| Compound | Case | Method | Remark | Result |
|---|---|---|---|---|
| In in place of Si at the interface of Sc3Si5(11-20) on Si(001) | 1.12×10¹⁴ per cm² | HSE06 hybrid DFT | an idealized interface; the same calculation in r2SCAN failed its lab check | energy with respect to the main interfacial site when replacing Si in the silicon interior 1.14 eV; E(Si site, 3rd atomic layer of Si) − E(main interface site) 0.39 eV; relative energy (Si site in the 2nd Si atomic layer vs. main interface site) 0.08 eV; E(Si site, 1st atomic layer of Si) − E(main interface site) 0.00 eV; interfacial interstitial energy relative to the main interface site -0.04 eV; energy at the Si site in bulk Sc₃Si₅ relative to the main interface site -0.11 eV |
| AgMg(110) coating on LaAlO₃(101̄4) (rhombohedral perovskite structure) | - | r²SCAN+rVV10 | this method failed a lab check: a work of adhesion's change between two substrates | interfacial work of separation 0.95 J/m²; min(W_sep, 2γ_metal) 0.95 J/m²; Young contact angle θY 98 deg |